Calculated properties

reaction Rh(MeCp)(chd)* → Rh(chd)* + (MeCp)* on Rh(111) precovered with 10.2 H per nm², 1.57 nm² cell, chd: 1,3-cyclohexadiene; optB88-vdW//rev-vdW-DF2 (remark: the same calculation in rev-vdW-DF2 missed its lab check on clean surfaces' barriers; the path may rise further; only an estimate, as no saddle converged); barrier height from the adsorbed reactant to the transition state 0.54 eV
the reaction O2* → 2 O* on Ir(211) precovered with 1.6 (Cp) per nm², 1.82 nm² cell; r²SCAN+rVV10//rev-vdW-DF2 (remark: the same calculation in rev-vdW-DF2 missed its lab check on clean surfaces' barriers); barrier height from the adsorbed reactant to the transition state 0.02 eV; reverse activation energy relative to the separately adsorbed products 2.81 eV
SiH3N(CH3)2* dissociation into SiH2N(CH3)2* and H* on the Si-terminated (112) surface of tetragonal MoSi2 with 5.6 preadsorbed I atoms per nm², simulation cell of 1.24 nm² in the surface plane; r²SCAN+rVV10//rev-vdW-DF2 (remark: the same calculation in rev-vdW-DF2 missed its lab check on clean surfaces' barriers; the surface itself rearranges; the layer rearranges into a higher form than its reference, and a lower one may exist; the search may have missed a lower arrangement of the layer); barrier height from the adsorbed reactant to the transition state 0.64 eV
elementary step MoO2I2* → MoOI2* + O* on Al-covered Mo(110) with 14.3 preadsorbed Al atoms per nm², simulation cell of 1.12 nm² in the surface plane; rev-vdW-DF2 (remark: this method missed its lab check on clean surfaces' barriers; it may split as it lands); barrier height from the adsorbed reactant to the transition state 0.54 eV
the reaction Ru(Me-amd)2(CO)2* → Ru(Me-amd)(CO)2* + Me-amd* on Ru(10-15) precovered with 5.9 NH per nm², 1.69 nm² cell, Me-amd: N,N'-dimethylacetamidinate; rev-vdW-DF2 (remark: this method missed its lab check on clean surfaces' barriers; the layer rearranges into a higher form than its reference, and a lower one may exist; the search may have missed a lower arrangement of the layer); barrier height from the adsorbed reactant to the transition state 0.31 eV; apparent activation energy relative to the gas-phase reactant -2.58 eV; change in transition-state energy from the clean surface, with both energies relative to the gas 2.95 eV
RuH(PF3)* → Ru(PF3)* + H* on Al/Ru-terminated RuAl(110); optB88-vdW//rev-vdW-DF2 (remark: the same calculation in rev-vdW-DF2 missed its lab check; a ligand is bound by another atom than usual; the barrier may be far too high, as the path may not begin at the reactant's lowest pose); barrier height from the adsorbed reactant to the transition state 0.53 eV
reaction Al(CH3CH(CH2)CH3)2(dmap)* → Al(CH3CH(CH2)CH3)2* + dmap* on Al-terminated NiAl(100), dmap: 1-dimethylamino-2-propoxide; r²SCAN+rVV10//rev-vdW-DF2 (remark: the same calculation in rev-vdW-DF2 missed its lab check); barrier height from the adsorbed reactant to the transition state 0.83 eV; apparent activation energy relative to the gas-phase reactant -1.94 eV
the reaction HCO* → CO* + H* on Al-terminated D023-ZrAl3(110); RPBE//rev-vdW-DF2 (remark: the barrier may be too low, as DFT didn't follow the whole path); barrier height from the adsorbed reactant to the transition state 1.08 eV
bond-breaking step SiHOCH(CH3)2* → CH3CH(CH3)O* + SiH* on C54-TiSi2(131) (a < b < c) terminated in Si/Ti; optB88-vdW//rev-vdW-DF2 (remark: the same calculation in rev-vdW-DF2 missed its lab check); barrier height from the adsorbed reactant to the transition state 0.10 eV
the reaction CH3CCH2* → CH2CCH2* + H* on Al/Cu-terminated η2-CuAl(001) (axes b < c < a); RPBE//rev-vdW-DF2; barrier height from the adsorbed reactant to the transition state 0.84 eV
the reaction SiI3* → SiI2* + I* on Si-terminated HfSi(210) (axes b < c < a); RPBE//rev-vdW-DF2 (remark: an adsorbate has partly split; further bonds break past the saddle); barrier height from the adsorbed reactant to the transition state 0.00 eV
reaction Cu(Me-amd)* → Cu(CH3NC(CH3)NCH2)* + H* on Al-terminated θ-CuAl2(001) precovered with 16.4 H per nm², 1.46 nm² cell, Me-amd: N,N'-dimethylacetamidinate; RPBE//rev-vdW-DF2 (remark: the surface itself rearranges; the layer rearranges into a higher form than its reference, and a lower one may exist; an adsorbed state may be short-lived; it may split as it lands; the barrier may be too high, as the path starts above the reactants' lowest state; the search may have missed a lower arrangement of the layer; may include a further rebuilding of the surface); barrier height from the adsorbed reactant to the transition state 2.07 eV
the reaction CH3F* → CH3* + F* on Si-terminated ZrSi2(021) (axes c < a < b); r²SCAN+rVV10//rev-vdW-DF2 (remark: the same calculation in rev-vdW-DF2 missed its lab check; a structure isn't fully relaxed); barrier height from the adsorbed reactant to the transition state 0.82 eV; apparent activation energy relative to the gas-phase reactant 0.45 eV
H-transfer step from adsorbed CCHCHCHCHC to the Pt(111) surface, CCHCHCHCHC* → CCHCHCHCC* + H*; r²SCAN+rVV10//rev-vdW-DF2 (remark: the same calculation in rev-vdW-DF2 missed its lab check); barrier height from the adsorbed reactant to the transition state 1.24 eV
reaction Ni(CH2CHCH2)(Cp)* → Ni(CH2CCH2)(Cp)* + H* on Ni-terminated δ-Ni2Si(100) (axes b < a < c) precovered with 3.8 Cl per nm², simulation cell of 1.05 nm² in the surface plane; rev-vdW-DF2 (remark: this method missed its lab check on clean surfaces' barriers; the layer rearranges into a higher form than its reference, and a lower one may exist); barrier height from the adsorbed reactant to the transition state 1.38 eV; apparent activation energy relative to the gas-phase reactant -0.95 eV; change in transition-state energy from the clean surface, with both energies relative to the gas 0.80 eV
reaction Ni(CH2CHCH2)(Cp)* → Ni(Cp)* + CH2CHCH2* on Si-terminated NiSi2(111) precovered with 15.6 Ni per nm², simulation cell of 1.15 nm² in the surface plane; optB88-vdW//rev-vdW-DF2 (remark: the same calculation in rev-vdW-DF2 missed its lab check on clean surfaces' barriers; DFT didn't follow the whole path); barrier height from the adsorbed reactant to the transition state 0.61 eV; reverse activation energy relative to the separately adsorbed products 1.03 eV; apparent activation energy relative to the gas-phase reactant -1.69 eV
reaction Hf(MeCp)(NH2)* → Hf(MeCp)* + NH2* on Hf/N-terminated HfN(100); optB88-vdW//rev-vdW-DF2 (remark: the same calculation in rev-vdW-DF2 missed its lab check); barrier height from the adsorbed reactant to the transition state 1.41 eV